First-principles data

Q: What does transition-state theory on ωB97M-V//r2SCAN+rVV10 give for the reaction O-H* + HfCl4 → O-HfCl3* + HCl at a full inhibitor layer of butanoic acid (bound by nPrCOOH + OH* → C4H7O2* + H2O; 5.0 per nm²) on amorphous HfO2 film surface with an areal OH density of 6.7/nm² (1.19 nm² surface unit cell, gas-phase pressure of 10 Pa) (remark: not checked against measurements; a lower path may exist; from a constrained structure, not a true saddle; one patch of a glass that a learned potential made; the final products' energy is unknown; with estimated vibrations)?
A: The log10(net TOF / s⁻¹) at 150 °C, without competing reactions is -31.0, the log10(net TOF / s⁻¹) at 250 °C, without competing reactions is -25.3 and the log10(net TOF / s⁻¹) at 350 °C, without competing reactions is -21.4.

Q: What does transition-state theory on rev-vdW-DF2//r2SCAN+rVV10 give for the reaction HfCp(NMe2)3 → C11H22HfN3* + H* (by C-H scission; HfCp(NMe2)3 = (cyclopentadienyl)tris(dimethylamido)hafnium) at a full inhibitor layer of octylphosphonic acid (bound by OctPO3H2 → PC8H18O3* + ½ H2; 5.4 per nm²) on clean copper (111) surface (1.48 nm² surface unit cell, gas-phase pressure of 10 Pa) (remark: not checked against measurements; a surface atom is drawn up, over an unknown barrier; from a constrained structure, not a true saddle; its electronic state is in doubt; the final products' energy is unknown; with estimated vibrations)?
A: The log10(net TOF / s⁻¹) at 150 °C, without competing reactions is -48.6, the log10(net TOF / s⁻¹) at 250 °C, without competing reactions is -39.8 and the log10(net TOF / s⁻¹) at 350 °C, without competing reactions is -33.8.